The (10-10) surface of Th2SiC [P63/mmc] was studied in r2SCAN meta-GGA (remark: perhaps lowered by a distortion), where its surface energy γ equals 0.54 J/m².
a (0001)-oriented Zr3AsN3 surface [P-31m] was studied in r2SCAN meta-GGA, where its surface energy γ equals 0.99 J/m².
Within r2SCAN meta-GGA, a (111)-oriented PtReHf2 surface [Fm-3m] is found to have a surface energy γ of 2.23 J/m².
The (102) surface of Zn2Be3Te5 [P21] was studied in r2SCAN meta-GGA, where its surface energy γ equals 0.34 J/m².
Within r2SCAN+rVV10, a (102)-oriented RhEr2Si3 surface [Fmmm] is found to have a surface energy γ of 1.74 J/m².
a (21-30)-oriented ZnZr6Sb2 surface [P-62m] was studied in r2SCAN meta-GGA, where its surface energy γ equals 1.75 J/m².
Within r2SCAN+rVV10, the (010) surface of LiBaAl3N4 [Cm] is found to have a surface energy γ of 1.96 J/m².
The (01-12) surface of Y4O5Te [P-3m1] was studied in r2SCAN meta-GGA, where its surface energy γ equals 0.65 J/m².
Within r2SCAN meta-GGA, a (101)-oriented MgLi6Te4 surface [P-4m2] is found to have a surface energy γ of 0.36 J/m².
The (11-20) surface of trigonal Te [P3121] was studied in r2SCAN+rVV10, where its surface energy γ equals 0.27 J/m².
Within r2SCAN+U+rVV10, a (1-11)-oriented TiVO5H surface [P-1] is found to have a surface energy γ of 0.59 J/m².
a (001)-oriented VRb3Se4 surface [Pnma] was studied in r2SCAN+rVV10, where its surface energy γ equals 0.29 J/m².
The (1-10) surface of Al5Si18C20PN4 [P1] was studied in r2SCAN meta-GGA (remark: may be polar), where its surface energy γ equals 3.16 J/m².
Within GGA-PBEsol, the (331) surface of Ti8SnO [C2221] is found to have a surface energy γ of 1.94 J/m².
Within r2SCAN meta-GGA, a (111)-oriented Ru7Ti4As6 surface [Im-3m] is found to have a surface energy γ of 1.46 J/m².
a (110)-oriented chalcopyrite GaLiTe2 surface was studied in r2SCAN meta-GGA, where its surface energy γ equals 0.33 J/m².